Task: estimate the HSE06 result for substitutional N on an O site near the amorphous Al2O3/amorphous InGaZn4O7 interface (within a-Al2O3, 5.2 Å beyond interface 1, first shell of 3 Al) (remark: one site in one model; a metastable level; this method missed its lab check).
Answer: 0/-1 trap level above the valence band edge of amorphous Al2O3 2.18 eV and energy from the 0/-1 transition level up to the amorphous Al2O3 CBM 3.25 eV

Task: estimate the r2SCAN+rVV10 result for a T-phase (P4mm) PbZr0.5Ti0.5O3 (001) layer between two grounded Cu (001) contacts (16 cation planes thick, ending in (Zr,Ti)O2 below and PbO above, ordered alloy, fcc Cu strained to fit the film, single domain, polarized toward the top interface, planes counted from the interface that the polarization points away from) (remark: not checked against measurements).
Answer: polar cation–anion off-centring along the film normal in cation layer 13 0.35 Å, polar cation–anion off-centring along the film normal in cation layer 14 0.45 Å, polar cation–anion off-centring along the film normal in cation layer 15 0.35 Å and polar cation–anion off-centring along the film normal in cation layer 16 0.56 Å

Task: estimate the one-shot HSE06 on r2SCAN+rVV10 orbitals and geometries result for c-CeO2(111) (fluorite, Fm-3m, free-standing slab, 5 cation layers) (2 N substituted for 3 O, 1× per 51 Å² surface cell on each side) (remark: not checked against measurements; the k-mesh can miss a band edge).
Answer: ionization energy averaged over both surfaces 5.67 eV

Task: estimate the r2SCAN+rVV10 result for a surface Cu atom (bonded to H and 9 Cu, and to C of the adsorbate; 0.4 Å above the adsorbate-free surface's top heavy atom) beside the adsorbed product of the step C5H5* → C5H4* + H* (earlier: Cp is adsorbed alone) on clean Cu(111) (1.14 nm⁻² coverage) (remark: the product may have lower forms).
Answer: Cu-H bond distance 1.75 Å, shortest Cu–Cu bond length 2.55 Å, length of the longest copper–copper bond 2.88 Å and Cu–C bond length to the adsorbate 2.00 Å